With RPBE//rev-vdW-DF2, we obtain for the dissociation of adsorbed AlH(CH2CHCH2) into adsorbed Al(CH2CHCH2) and H on the Al/Rh-terminated RhAl(110) surface an activation barrier from the adsorbed reactant of 0.04 eV.